First-principles data

| Crystal | Symmetry | System | Theory | Remark | Result |
|---|---|---|---|---|---|
| cubic MnCo | Pm-3m, #221 | +1.2% (110) biaxial strain | HSE06 hybrid DFT | doubtful | lowest optical phonon at the zone centre (negative if imaginary) 228.1 cm⁻¹ |
| CuAu-ordered CuInS$_{2}$ | - | (001) biaxial strain, ε$_{∥}$ = +1%, ε$_{⊥}$ = 0 | BEEF-vdW | - | lowest optical phonon at the zone centre (negative if imaginary) 65.70 cm⁻¹ |
| CaMgSb | I4/mmm | - | DFT (PBEsol) | - | lowest optical phonon at the zone centre (negative if imaginary) 72.39 cm⁻¹ |
| trigonal GeSiCSn | P3m1, #156 | - | DFT (PBEsol) | - | lowest optical phonon at the zone centre (negative if imaginary) 74.79 cm⁻¹ |
| orthorhombic AcLuTe$_{3}$ | Cmcm, #63 | - | DFT (PBEsol) | - | lowest optical phonon at the zone centre (negative if imaginary) 42.54 cm⁻¹ |
| monoclinic InGa$_{5}$Se$_{5}$S | Cm, #8 | at a pressure of 2 GPa | r²SCAN+D3(BJ) | - | lowest optical phonon at the zone centre (negative if imaginary) 55.70 cm⁻¹ |
| Cu3Au-type Pd$_{3}$Sn | - | +2% (110) biaxial strain | r2SCAN meta-GGA | - | lowest optical phonon at the zone centre (negative if imaginary) 90.94 cm⁻¹ |
| orthorhombic LaInO$_{3}$ | Pnma, #62 | under uniaxial strain of -2.25% in the [100] direction | DFT (PBEsol) | - | lowest optical phonon at the zone centre (negative if imaginary) 66.12 cm⁻¹; mean electronic relative permittivity 4.936; long-wavelength refractive index (mean over directions) 2.222 |
| γ-TiCu | - | (110) biaxial strain, ε$_{∥}$ = +3%, ε$_{⊥}$ = 0 | SevenNet-l3i5 (machine-learned potential) | - | lowest optical phonon at the zone centre (negative if imaginary) 132.4 cm⁻¹ |
| GaAl3SbAs3 | R3m | -2.4% uniaxial strain along [1-100] | DFT (PBEsol) | - | lowest optical phonon at the zone centre (negative if imaginary) 41.38 cm⁻¹ |
| Zr2ReRh | P4/mmm | - | MACE-MPA-0 (machine-learned potential) | - | lowest optical phonon at the zone centre (negative if imaginary) 107.2 cm⁻¹ |
| rhombohedral ordered Ga$_{0.5}$In$_{0.5}$As$_{0.25}$Sb$_{0.75}$ | R3m, #160 | - | r2SCAN meta-GGA | - | lowest optical phonon at the zone centre (negative if imaginary) 31.67 cm⁻¹ |
| rhombohedral ordered Zr$_{0.25}$Ti$_{0.75}$S$_{2}$ | R-3m, #166 | - | GFN1-xTB (tight binding) | - | lowest optical phonon at the zone centre (negative if imaginary) -82.44 cm⁻¹ |
| ZrSi2-type HfGe$_{2}$ | - | under uniaxial strain of +1% in the [001] direction | MACE-MPA-0 (machine-learned potential) | - | lowest optical phonon at the zone centre (negative if imaginary) 77.81 cm⁻¹ |
| monoclinic SrPbTi$_{2}$SnO$_{8}$ | Cm, #8 | fixed SrCaTi$_{2}$SnO$_{8}$ cell | DFT (PBEsol) | - | lowest optical phonon at the zone centre (negative if imaginary) 64.47 cm⁻¹ |
| rhombohedral PtF$_{3}$ | R-3c, #167 | - | BLYP | - | lowest optical phonon at the zone centre (negative if imaginary) 109.3 cm⁻¹ |